Simulation summary

[transition-state theory on r²SCAN+rVV10] clean Si(001)-2×1, reaction GeH3CH3(g) → GeH2CH3* + H* (dissociative adsorption) at facing atoms of two dimer rows (bare Si and bare Si), 2.36 nm² cell (remark: this method missed its lab check on barriers; a state with two lone dangling bonds may have a lower, spin-polarized form; the saddle may be that of another motion): log10 of the rate constant in s⁻¹ from the adsorbed state at 1000 °C = 11.7
[transition-state theory on rev-vdW-DF2//r²SCAN+rVV10] a-SiO2, surface OH number density = 4.1 per nm², etch step (*O)3SiF + HF(g) + HF(g) → (*O)2SiF2 + *OH + HF(g) (HF breaking the Si-O back bond, with a second HF as the proton's relay), initial Si site coordination: 1 F at 1.59 Å + 3 O at 1.60/1.62/1.63 Å, A_cell = 1.45 nm² (remark: r2SCAN+rVV10 missed its lab check on barriers; a higher saddle may lie on the way; one patch of a glass that a learned potential made; one site of one small amorphous model; the reference surface relaxed to a lower form; the surface is metastable, as it has a lower form): log10 of the rate constant (s⁻¹) from the adsorbed state at 25 °C = -4.8, log10 of the rate constant (s⁻¹) from the adsorbed state at 250 °C = 2.3, log10 of the rate constant (s⁻¹) from the adsorbed state at 600 °C = 6.1
[transition-state theory on HSE06-D3(BJ)//r²SCAN+rVV10 with a ωB97M-V cluster correction] β-Si3N4(0001) with NH2 at 6.0 × 10¹⁴ cm⁻² and NH at 6.0 × 10¹⁴ cm⁻², reaction N-SiH2(NMe2)* + NH3 → N-SiH2(NH2)* + HNMe2 (co-reactant's ligand exchange; following N-H* + SiH2(NMe2)2 → N-SiH2(NMe2)* + HNMe2; the grafted Si is bonded to one NH of the surface), cell area 1.50 nm² (remark: r2SCAN+rVV10 missed its lab check on barriers): log10 of the rate constant (s⁻¹) for reaction from the adsorbed state at 300 °C = -3.1, log10 of the rate constant (s⁻¹) for reaction from the adsorbed state at 400 °C = -1.2
[transition-state theory on rev-vdW-DF2//r²SCAN+rVV10] H-saturated Ge(100)-(2×1) dimer surface, one H per dimer atom, reaction Ge-H* + GaMe3 → Ge-Me* + GaHMe2 (ligand's swap with surface hydrogen), 1.28 nm² supercell (remark: not checked against measurements): log10 of the rate constant in s⁻¹ from the adsorbed state at 300 °C = 2.4, log10 of the rate constant in s⁻¹ from the adsorbed state at 400 °C = 3.8
[transition-state theory on HSE06-D3(BJ)//r²SCAN+rVV10] stepped silicon (001)-(2×1) surface, rebonded SB edge structure, all other surface sites capped by Cl, reaction H* + H* → H2(g) (recombinative desorption) at two neighbouring rebonded atoms at a step's foot (Si-H and Ge-H), 4.73 nm² supercell (remark: r2SCAN+rVV10 missed its lab check on barriers): decadic logarithm of the kinetic constant for passing over the barrier, k in s⁻¹, at 400 °C = -0.4, decadic logarithm of the kinetic constant for passing over the barrier, k in s⁻¹, at 600 °C = 3.0, decadic logarithm of the kinetic constant for passing over the barrier, k in s⁻¹, at 800 °C = 5.2, decadic logarithm of the kinetic constant for passing over the barrier, k in s⁻¹, at 1000 °C = 6.6